First-principles data

PBEsol (partly with r2SCAN force constants) + T-matrix and Boltzmann transport gives substitutional phosphorus on the zinc site in ZnInGaO4 (R3m, No. 160) (ordered host, defect charge +3, defect density 1E20/cm³, carrier scattering of phonons omitted, direction-averaged) (remark: the same calculation in r2SCAN missed its lab check on dopants that give free carriers; the defect's scattering is probably a little low; the real, disordered material conducts heat much less well) a phonon thermal conductivity k_ph at 300 K for a Casimir length of 20 nm of 4.11 W/(m·K), a phonon thermal conductivity k_ph at 300 K for a Casimir length of 100 nm of 6.48 W/(m·K) and a phonon thermal conductivity k_ph at 300 K for a Casimir length of 1000 nm of 10.8 W/(m·K). PBEsol (partly with r2SCAN force constants) + T-matrix and Boltzmann transport predicts that substitutional strontium on the aluminum site in 2H-AlN (direction-averaged, q = -1, n_def = 1e20 cm⁻³, carrier-phonon scattering not included) (remark: the same calculation in r2SCAN missed its lab check on dopants that give free carriers; the defect's scattering is probably a little low) has a lattice thermal conductivity κ_L at 300 K including only the force-constant perturbation of the defect of 131 W/(m·K). HSE06 (partly with r2SCAN force constants) + T-matrix and Boltzmann transport gives substitutional gold on the carbon site in 4H-SiC (4H polytype, C(h) site, q = +1, no phonon-carrier scattering, defect concentration 1×10²⁰ cm⁻³, directionally averaged) (remark: the same calculation in r2SCAN missed its lab check on dopants that give free carriers; from a small supercell, whose images affect the defect strongly) a κ_L (300 K, defect mass perturbation only) of 135 W/(m·K). PBEsol (partly with r2SCAN force constants) + T-matrix and Boltzmann transport predicts that substitutional fluorine on the phosphorus site in zinc-blende InP (defect charge +2, F in a relaxed off-site position, scattering by free carriers excluded, 1e20 defects per cm³) (remark: the same calculation in r2SCAN missed its lab check on dopants that give free carriers; the defect's scattering is probably a little low; rough, as an atom is too loosely held to be harmonic) has a phonon thermal conductivity k_ph at 300 K for a Casimir length of 20 nm of 3.01 W/(m·K), a phonon thermal conductivity k_ph at 300 K for a Casimir length of 100 nm of 4.98 W/(m·K) and a phonon thermal conductivity k_ph at 300 K for a Casimir length of 1000 nm of 6.91 W/(m·K). r2SCAN + T-matrix and Boltzmann transport gives substitutional silicon on the nitrogen site in c-BN (defect charge +2, spin moment 3 μ_B, concentration 1·10²⁰ cm⁻³, neglecting scattering by free electrons and holes) (remark: this method missed its lab check on dopants that give free carriers; leaves out scattering by the defect's spin or reorientation) a κ_L (300 K, defect mass perturbation only) of 585 W/(m·K). r2SCAN + T-matrix and Boltzmann transport gives Si on Ga's site in zinc-blende GaSb (F-43m) (charge +1, no free-carrier scattering, 1e20 defects/cm³) (remark: this method missed its lab check on dopants that give free carriers) a κ_L (300 K, defect mass perturbation only) of 33.2 W/(m·K). HSE06 (partly with r2SCAN force constants) + T-matrix and Boltzmann transport gives As on O's site in alpha-Al2O3 (R-3c) (charge +5, As relaxed off the site, like an interstitial beside a vacancy, no free-carrier scattering, averaged over directions) (remark: the same calculation in r2SCAN missed its lab check on dopants that give free carriers; the defect's scattering is probably a little low; rough, as it's largely extrapolated to long waves; rough, as an atom is too loosely held to be harmonic) a phononic thermal conductivity at 300 K with 1 × 10²¹ defects per cubic centimetre of 6.66 W/(m·K). r2SCAN + T-matrix and Boltzmann transport predicts that Bi on Zn's site in wurtzite ZnO (P63mc) (charge +1, no free-carrier scattering, 1e20 defects/cm³, averaged over directions) (remark: this method missed its lab check on dopants that give free carriers; the defect's scattering is probably a little low) has a lattice thermal conductivity κ_L at 300 K including only the force-constant perturbation of the defect of 27.5 W/(m·K). r2SCAN + T-matrix and Boltzmann transport gives substitutional molybdenum in diamond (C) (charge state 0, 2 unpaired spins) (remark: this method missed its lab check; leaves out scattering by the defect's spin or reorientation) a lattice contribution to the thermal conductivity at 300 K with 1 × 10¹⁷ defects per cm³ of 2310 W/(m·K), a lattice thermal conductivity (LTC) with 1 × 10^18 defects/cm^3 at T = 300 K of 2150 W/(m·K), a lattice thermal conductivity (LTC) with 1 × 10^19 defects/cm^3 at T = 300 K of 1450 W/(m·K) and a κ_ph (T = 300 K, N_def = 1 × 10²⁰ cm⁻³) of 467 W/(m·K). PBEsol (partly with r2SCAN force constants) + T-matrix and Boltzmann transport predicts that K on In's site in bixbyite In2O3 (Ia-3) (S6-symmetric In site, charge -2, no free-carrier scattering, 1e20 defects/cm³) (remark: the same calculation in r2SCAN missed its lab check on dopants that give free carriers; the defect's scattering is probably a little low; rough, as an atom is too loosely held to be harmonic) has a lattice thermal conductivity κ_L at 300 K including only the force-constant perturbation of the defect of 10.5 W/(m·K). PBEsol (partly with r2SCAN force constants) + T-matrix and Boltzmann transport predicts that the aluminum interstitial in ZB GaAs (q = +1, defect density 1×10²⁰ cm⁻³, without phonon-carrier scattering) (remark: the same calculation in r2SCAN missed its lab check on dopants that give free carriers; the defect's scattering is probably a little low) has a κ_L (300 K, massless defect, IFC perturbation only) of 20.8 W/(m·K). HSE06 (partly with r2SCAN force constants) + T-matrix and Boltzmann transport gives substitutional hydrogen on the oxygen site in baddeleyite-type HfO2 (threefold-coordinated O site, -1 charge state, off-center H, free-carrier scattering neglected, defect concentration 1×10²⁰ cm⁻³, directionally averaged) (remark: the same calculation in r2SCAN missed its lab check on dopants that give free carriers; the defect's scattering is probably a little low; the change in the bonds probably reaches beyond the atoms calculated; the host's anharmonic force constants fit less well than usual; rough, as an atom is too loosely held to be harmonic) a lattice thermal conductivity κ_L at 300 K including only the force-constant perturbation of the defect of 9.69 W/(m·K). PBEsol (partly with r2SCAN force constants) + T-matrix and Boltzmann transport gives substitutional selenium on the nitrogen site in β-Si3N4 (P6_3/m, No. 176) (N 2c site on the threefold axis, +1 charge state, free-carrier scattering neglected, defect concentration 1 × 10²⁰ cm⁻³, directionally averaged) (remark: the same calculation in r2SCAN missed its lab check on dopants that give free carriers; the defect's scattering is probably a little low; this method makes the pure crystal's conductivity far too high) a lattice thermal conductivity κ_L at 300 K including only the force-constant perturbation of the defect of 104 W/(m·K). HSE06 (partly with r2SCAN force constants) + T-matrix and Boltzmann transport predicts that substitutional manganese in diamond cubic Si (charge state 0, 3 unpaired spins) (remark: the same calculation in r2SCAN missed its lab check; leaves out scattering by the defect's spin or reorientation; rough, as its electronic state depends on the k-points) has a lattice contribution to the thermal conductivity at 300 K with 1 × 10¹⁷ defects per cm³ of 170 W/(m·K), a lattice thermal conductivity (LTC) with 1 × 10^18 defects/cm^3 at T = 300 K of 152 W/(m·K), a lattice thermal conductivity (LTC) with 1 × 10^19 defects/cm^3 at T = 300 K of 106 W/(m·K) and a κ_ph (T = 300 K, N_def = 1 × 10²⁰ cm⁻³) of 45.2 W/(m·K). r2SCAN + T-matrix and Boltzmann transport predicts that Si on N's site in wurtzite GaN (P63mc) (charge -1, no free-carrier scattering, 1e20 defects/cm³, averaged over directions) (remark: this method missed its lab check on dopants that give free carriers; the defect's scattering is probably a little low; the change in the bonds probably reaches beyond the atoms calculated) has a lattice thermal conductivity κ_L at 300 K including only the force-constant perturbation of the defect of 134 W/(m·K). PBEsol (partly with r2SCAN force constants) + T-matrix and Boltzmann transport gives substitutional nitrogen on the oxygen site in β-Ga2O3 (C2/m, No. 12) (O_3c site (two Ga_tet neighbors), charge 0, 1 unpaired spin, directional avg.) (remark: the same calculation in r2SCAN missed its lab check; leaves out scattering by the defect's spin or reorientation) a lattice contribution to the thermal conductivity at 300 K with 1 × 10¹⁷ defects per cm³ of 17.0 W/(m·K), a lattice thermal conductivity (LTC) with 1 × 10^18 defects/cm^3 at T = 300 K of 17.0 W/(m·K), a lattice thermal conductivity (LTC) with 1 × 10^19 defects/cm^3 at T = 300 K of 16.9 W/(m·K), a κ_ph (T = 300 K, N_def = 1 × 10²⁰ cm⁻³) of 16.5 W/(m·K) and a phononic thermal conductivity at 300 K with 1 × 10²¹ defects per cubic centimetre of 14.2 W/(m·K). PBEsol (partly with r2SCAN force constants) + T-matrix and Boltzmann transport predicts that substitutional carbon on the boron site in cubic BAs (+1 charge state, excluding phonon scattering by free carriers) (remark: the same calculation in r2SCAN missed its lab check on dopants that give free carriers) has a lattice contribution to the thermal conductivity at 300 K with 1 × 10¹⁷ defects per cm³ of 1250 W/(m·K), a lattice thermal conductivity (LTC) with 1 × 10^18 defects/cm^3 at T = 300 K of 1240 W/(m·K), a lattice thermal conductivity (LTC) with 1 × 10^19 defects/cm^3 at T = 300 K of 1140 W/(m·K), a κ_ph (T = 300 K, N_def = 1 × 10²⁰ cm⁻³) of 673 W/(m·K) and a phononic thermal conductivity at 300 K with 1 × 10²¹ defects per cubic centimetre of 226 W/(m·K).